Calculations on a sheet of WMoTe4 (Pmmn) (1 layer) with GGA-PBE yield a calculated minimum direct band gap of 1.018 eV.